Crystal	Space group	Theory	In3Al3As2Sb4–In3Al3P2Sb4 mixing energy (Cm endmembers as reference) [meV per atom]
monoclinic Al3 As1 In3 P1 Sb4	Cm, no. 8	DFT (PBE)	0.226